Q: What does SevenNet-l3i5 (machine-learned potential) give for Ba2SO (Cc)?
A: The E − E(Pnnm ordering) is -11.47 meV atom⁻¹.